Computed values

Q: What does r2SCAN meta-GGA give for Co5 Ge4 Pt3 [Pm, no. 6]?
A: The formation energy from the elements is -0.16 eV/atom.

Q: What does r2SCAN meta-GGA give for Cu4 Mn1 Se2 Te2 [C2, no. 5]?
A: The formation energy from the elements is -0.27 eV/atom.